We ran RPBE on rescaled rev-vdW-DF2 geometries on F absorbed interstitially beneath the N-terminated (10-11) surface of ε-phase TaN (the most weakly bound atom of an adsorbed layer of 4.8 F atoms/nm² (4 per cell), with the others left on the surface, most stable site 2.15 to 4.3 Å deep) (remark: the same calculation in rev-vdW-DF2 missed its lab check on pure metals) and found that its energy relative to F on the surface is 3.52 eV. We ran rev-vdW-DF2 on subsurface F interstitial at the Si-terminated TaSi2(10-12) surface (the most weakly bound atom of an adsorbed layer of 9.8 F atoms/nm² (10 per cell), with the others left on the surface, most stable site up to 2.15 Å deep) (remark: this method missed its lab check on pure metals; the layer reconstructs the surface, and other reconstructions may be lower; metastable, as a structure with a displaced host atom lies over 1 eV lower; reference state: metastable, as a structure with a displaced host atom lies lower) and found that its energy relative to F on the surface is 2.97 eV. We ran RPBE on rescaled rev-vdW-DF2 geometries on subsurface interstitial F under the Si-terminated Mo3Si(110) surface (the most weakly bound atom of an adsorbed layer of 4.4 F atoms/nm² (3 per cell), with the others left on the surface, most stable site up to 2.15 Å deep) (remark: the same calculation in rev-vdW-DF2 missed its lab check on pure metals) and found that its energy relative to F on the surface is 5.30 eV. When interstitial F in the subsurface of Si/Ti-terminated TiSi(210) (axes b < c < a, the most weakly bound atom of an adsorbed layer of 10.3 F atoms/nm² (10 per cell), with the others left on the surface, most stable site 2.15 to 4.3 Å deep) is calculated with BEEF-vdW on rescaled rev-vdW-DF2 geometries (remark: the same calculation in rev-vdW-DF2 missed its lab check on pure metals; reference state: metastable, as a structure with a displaced host atom lies lower), the energy relative to F on the surface is 2.51 eV. When subsurface interstitial F under the Al/Ir-terminated IrAl(110) surface (the most weakly bound atom of an adsorbed layer of 5.9 F atoms/nm² (3 per cell), with the others left on the surface, most stable site 2.15 to 4.3 Å deep) is calculated with r²SCAN+rVV10 on rescaled rev-vdW-DF2 geometries (remark: the same calculation in rev-vdW-DF2 missed its lab check on pure metals; a whole plane shifted sideways, so it may depend on the slab's size; metastable, as a structure with a displaced host atom lies over 1 eV lower), the energy relative to F on the surface is 5.55 eV.